DFT results

Q: What does DFT (r2SCAN) give for Mn2YB2 [I4/mmm] (remark: doubtful: it includes the strain energy of another functional's geometry)?
A: The energy of formation is -0.30 eV per atom.

Q: What does DFT (r2SCAN) give for SrPb3Cu2O6 [C2]?
A: The hole mass (harmonic mean over directions) is 0.354 m_e and the largest spin moment on one atom is 0.449 μB.

Q: What does DFT-PBEsol give for TiBaP2 [P4/nmm]?
A: The density of states within about 0.4 eV of the Fermi level is 0.178 states/eV per atom.

Q: What does DFT-PBEsol give for an InNi2Lu2(1 0 0) slab [P4/mbm] (t_film = 3.6 Å)?
A: The computed band gap is 0.00 eV.

Q: What does hybrid DFT (HSE06) give for an In-on-Sn substitution in Sn3Au2Pt [R-3c] (1 out of 12)?
A: The substitution energy is -0.20 eV.

Task: estimate the PET-OMat-S+D3(BJ) (machine-learned potential) result for a neutral vacancy on the Al sublattice (site 1 of 2) in Al4Ga3P7 [R3] (28 atoms per supercell, pure elements as reference).
Answer: defect formation energy 5.08 eV

Q: What does hybrid DFT (HSE06) give for Ta substituting for Nb in NbRuCu [I4mm] (1 in 9)?
A: The substitution energy is -0.25 eV.

Task: estimate the rMS-RPBEl result for HfPd6Ge4 [P-6m2] (remark: doubtful: it includes the strain energy of another functional's geometry).
Answer: energy of formation -0.61 eV per atom

Task: estimate the r2SCAN+D3(BJ) result for a CuBa2LiP2(11-20) slab [P-6m2] (t_film = 4.3 Å).
Answer: ionization potential 2.11 eV

Task: estimate the DFT (r2SCAN) result for Sr2La2O5 [Cmce].
Answer: lattice constant a 12.28 Å, lattice constant b 6.821 Å and lattice constant c 6.857 Å

Q: What does DFT (r2SCAN) give for an Ir-on-vanadium substitution in CV2 [P-3m1] (1 out of 18)?
A: The lattice constant a is 2.887 Å, the lattice constant c is 4.485 Å, the mean distance from the doped site to its 3 nearest neighbours is 2.105 Å and the change in volume per atom is 0.315 %.

Q: What does vdW-DF3-opt1 give for a neutral La interstitial in Zn2Ag3La [P6/mmm] (36-atom host supercell) (remark: doubtful: a label or description may not fit the structure that was computed)?
A: The density of states within about 0.4 eV of the Fermi level is 0.494 states/eV per atom.

Q: What does hybrid DFT (HSE06) give for the (110) surface of Co4PdAl5 [P4/mmm] (4.0 Å film) (remark: doubtful: it includes the strain energy of another functional's geometry)?
A: The surface energy is 2.36 J/m².

Task: estimate the DFT (r2SCAN) result for a (11-20) slab of Lu2Te3 (lutetium(III) telluride) [R-3] (t_film = 11.0 Å).
Answer: ionization potential 5.82 eV

Q: What does DFT-PBEsol give for Nb substituting for Au in Au [Im-3m] (1 in 32)?
A: The substitution energy is -0.05 eV.

Q: What does PET-OMat-S (machine-learned potential) give for a S-on-Br substitution in OsCs2Cl5Br [I4mm] (1 out of 4)?
A: The substitution energy is 1.00 eV.

Task: estimate the DFT (r2SCAN) result for MnPdTe4 [C2/m] (remark: doubtful).
Answer: bulk modulus 35 GPa

Task: estimate the r2SCAN+rVV10+SOC result for a ZnLiNaSe2(0 1 0) slab [C2/m] (t_film = 4.0 Å) (remark: doubtful: it includes the strain energy of another functional's geometry).
Answer: surface energy 0.51 J/m²

Q: What does r2SCAN+rVV10 give for a NiNbZrP(0 1 0) slab [P2_1/m] (t_film = 5.3 Å)?
A: The computed band gap is 0.00 eV.

Task: estimate the DFT (LDA) result for a Mn-on-Si substitution in Si2CN4 [Aea2] (x_Mn = 12.5%).
Answer: net spin moment of the cell 3 μB and largest spin moment on one atom 2.468 μB

Q: What does optB88-vdW give for a Bi-on-vanadium substitution in L12 Co3V (1 out of 8)?
A: The density of states within about 0.4 eV of the Fermi level is 1.084 states/eV per atom.

Q: What does PET-OMAD-S (machine-learned potential) give for ZnPtRu2Cu [C2/c]?
A: The energy of formation is 0.07 eV per atom.

Task: estimate the PBEsol+DMFT result for NiOsY2Ge4 [Pm].
Answer: largest lasting moment of a d shell in the paramagnet 0.038 μB, largest instantaneous moment of a d shell 0.983 μB and mass enhancement of the quasiparticles 1.039

Q: What does HSE06+D3 give for an atomically thin sheet of SnZr4Se10 [C2/m] (1L)?
A: The computed smallest direct gap is 1.374 eV.

Q: What does hybrid DFT (HSE06) give for a neutral Zr antisite on the Hf site in W3ZrHf2C6 [C2/m] (24-atom host supercell)?
A: The density of states within about 0.4 eV of the Fermi level is 0.226 states/eV per atom.

Q: What does DFT (r2SCAN) give for a Ga2ZnPdLa(1 0 0) slab [I-4m2] (t_film = 8.7 Å)?
A: The mean distance to the nearest neighbour is 2.593 Å, the distance between the film's outermost nuclei is 6.961 Å and the shortest distance between two atoms is 2.475 Å.

Task: estimate the hybrid DFT (HSE06) result for a ZnHgSSe(0 1 0) slab [Pm] (t_film = 6.0 Å).
Answer: electron affinity 3.91 eV

Q: What does hybrid DFT (HSE06) give for a Fe-on-Mn substitution in Ni3Mn [P6_3/mmc] (1 out of 6) (remark: doubtful: the cells may be in different spin or electronic states, so their differences needn't come from the stated change)?
A: The density of states within about 0.4 eV of the Fermi level is 0.287 states/eV per atom, the spin polarisation near the Fermi level is -31.98 %, the net spin moment of the cell is 38.5 μB and the largest spin moment on one atom is 4.065 μB.

Q: What does DFT-PBEsol give for C49 hafnium disilicide [Cmcm]?
A: The density of states within about 0.4 eV of the Fermi level is 0.261 states/eV per atom.

Task: estimate the DFT (LDA) result for a neutral S interstitial in MoZrS4 [P-3m1] (48-atom host supercell) (remark: doubtful: the cells may differ in a second way, such as a distortion that only some of them made, so their differences needn't come from the stated change).
Answer: density of states within about 0.4 eV of the Fermi level 0.290 states/eV per atom

Q: What does DFT (r2SCAN) give for a (11-20) slab of Ni3C (nickel carbide) [P6_322] (t_film = 11.3 Å)?
A: The density of states within about 0.2 eV of the Fermi level is 0.660 states/eV per atom.

Task: estimate the SCAN result for Sn2PdAg3Zr2 [Pn-3m] (remark: doubtful: it includes the strain energy of another functional's geometry).
Answer: energy of formation -0.25 eV per atom